crystal, space group, system, method, remark, result
underdense amorphous InGaZnO4 of density 5.53 g/cm³, -, "In atom (bonded to 4 O; to 5 O without the defect; 2.79 Å from the defect) at an O vacancy holding two H (charge 0; as two H on metals; the missing O was bonded to 3 In and 1 Ga; nearest metals Ga at 1.9 Å, In at 2.3 Å, In at 2.4 Å, In at 2.8 Å and In at 3.6 Å)", DFT-r2SCAN, not checked against measurements; a learned potential made the glass; includes a lasting rearrangement of the glass; with the core hole its sign may differ, initial-state In 1s binding-energy shift (relative to its element's mean in the defect-free film) 0.22 eV; initial-state In 1s binding-energy shift (relative to the same atom without the defect) 0.10 eV
CH2CNCH2* → CH2N* + CH2C* on Al-terminated θ-CuAl2(001), -, -, RPBE//rev-vdW-DF2, not checked against measurements; the surface itself rearranges, reaction energy (each species adsorbed separately) 0.00 eV
gaseous GaH(OH)⁻, -, "singlet, anion of: hydrido(hydroxo)gallium", ωB97X-D3(BJ), -, Hirshfeld charge on the Ga atom -0.28 e; Hirshfeld charge on the lone H on the central Ga -0.29 e; Hirshfeld charge on the hydroxo ligand -0.43 e
monoclinic La6Ge3I5, C2/m, "r²SCAN geometry, b < c < a setting", HSE06 + Boltzmann transport with a constant mean free path, "the same calculation in r2SCAN missed its lab check; without dispersion, so weakly bound layers or chains may lie too far apart; so anisotropic that a polycrystal's value can lie far from the mean", ordinary weak-field Hall coefficient at 295 K (negative if electron-like) (averaged over directions) -27.5 ×10⁻¹⁰ m³/C
reaction Ti(CH3CH(CH3)O)* → Ti* + CH3CH(CH3)O* on Al-terminated γ-TiAl(110), -, -, harmonic transition-state theory on RPBE//rev-vdW-DF2, -, "log10 of the forward rate constant in s⁻¹ (200 °C) 1.1; log10 of the forward rate constant in s⁻¹ (300 °C) 3.1; log10 of the forward rate constant in s⁻¹ (400 °C) 4.6; log10 of the backward rate constant in s⁻¹ (300 °C, per site at unit coverages) 9.5"
amorphous SiO2 film on amorphous InGaZnO4, -, O atom (bonded to 1 Si at 1.58 Å and 1 In at 1.98 Å with an angle of 153°; 2.7 Å from the defect's centre; 1.2 Å into the amorphous SiO2 from the interface) at an O vacancy (charge 0; 1.3 Å into the amorphous InGaZnO4 from the interface) in a stack, HSE06 ΔSCF, atoms' shifts narrowly missed their lab check; one small model of the interface; includes a wider rearrangement of the stack, core-level O 1s binding-energy shift (relative to the same atom without the defect) 0.32 eV
Ba-doped polar orthorhombic ZrO2 (Pca2₁) with Ba on 3.12% of cation sites and charge-compensating vacancies on 1.56% of O sites, -, "uniform cation-plane-crossing switching path through Pbcm (oxygen crosses), (111) film, ε_biax = 0%, one quasirandom Zr31BaO63 cell", DFT (LDA), the same calculation in r2SCAN+rVV10 missed its lab check; real films switch at far lower fields, intrinsic coercive field from the path's steepest slope (forward) 17.9 MV/cm; intrinsic coercive field from the path's steepest slope (backward) 15.9 MV/cm
the gas-phase dissociative electron attachment e⁻ + InMeF → InMe + F⁻, -, -, CCSD(T)//ωB97X-D3(BJ), not checked against measurements, thermochemical threshold energy at 0 K 0.27 eV
"cyclo[CH(SiCl3)CHCHCHCH]/δ-Ni2Si(100), Ni-terminated (axes b < a < c)", -, -, rev-vdW-DF2, this method missed its lab check, "adsorption energy (negative if bound) -2.21 eV; formation energy (against HCl(g), SiH4(g), CH4(g) and H2(g)) 1.23 eV"
trigonal divanadium nitride, P-31m, "vacancy-assisted ruthenium migration, occupying the V lattice site, associated with a missing V atom", PBEsol on r²SCAN geometries, not checked against measurements, solute-vacancy binding energy (positive if they attract) 0.40 eV
gaseous SnH3(iPr), -, name: trihydrido(isopropyl)tin, binary-encounter-Bethe (BEB) theory on Hartree-Fock orbitals with an ωB97M-V threshold, not checked against measurements, total electron-impact ionization cross section at 10 eV 0.0841 Å²; total electron-impact ionization cross section at 12 eV 0.458 Å²; total electron-impact ionization cross section at 15 eV 1.97 Å²; total electron-impact ionization cross section at 20 eV 5.16 Å²; total electron-impact ionization cross section at 30 eV 9.60 Å²; total electron-impact ionization cross section at 50 eV 12.8 Å²
monoclinic HZO, Pc, "point defect Fe_{Hf}, polar orthorhombic phase, Hf and Zr in alternate (001) planes, charge +2, spin 2, about C1 symmetry, nucleus: Fe with 6 O at 1.79 to 1.94 Å, part of the defect and with the most spin", DFT-HSE06, "a lower, rearranged state exists; the ground state is unsure", net spin on the atom (in its Voronoi cell) 2.781 electrons; net s spin on the atom (in its PAW sphere) 0.013 electrons; net p spin on the atom (in its PAW sphere) 0.024 electrons; net d spin on the atom (in its PAW sphere) 2.718 electrons